Zr2Cu4Zn5 (Fmmm); r2SCAN; mean Bader charge on zirconium atoms 1.56 e; mean Bader charge on copper atoms -0.54 e; mean Bader charge on zinc atoms -0.19 e
KFeAlF6 (C2/c); r²SCAN+U; mean Bader charge on potassium atoms 0.92 e; mean Bader charge on iron atoms 1.60 e; mean Bader charge on aluminum atoms 2.63 e; mean Bader charge on fluorine atoms -0.86 e
Sr4Al6PoO12 (I-43m); r2SCAN; mean Bader charge on strontium atoms 1.63 e; mean Bader charge on aluminum atoms 2.57 e; mean Bader charge on polonium atoms -1.47 e; mean Bader charge on oxygen atoms -1.70 e
HoB12 (Fm-3m); r2SCAN; mean Bader charge on holmium atoms 1.80 e; mean Bader charge on boron atoms -0.15 e